{"formula": "rhombohedral C4Ti2VW", "sg": "R-3m", "xc": "PBEsol", "atomic volume [Å^3/atom]": 10}
{"formula": "orthorhombic NSi", "sg": "Pnnm", "case": "at 8 GPa", "xc": "PBEsol", "atomic volume [Å^3/atom]": 12}